When a W atom (bonded to 1 F at 2.22 Å and 5 Se at 2.49 to 2.53 Å; bonded to the added F; 3.1 Å into the monolayer WSe2 from the other interface) at a Se vacancy with added 2 F (charge 0; 1.3 Å into the monolayer WSe2 from the interface) in a stack of amorphous HfO2 on monolayer WSe2 is calculated with HSE06 ΔSCF on HSE06+D3(BJ) geometries (remark: atoms' shifts narrowly missed their lab check; one small model of the interface), the W 4f core-level shift (CLS) referenced to the same atom in the defect-free cell is 0.51 eV.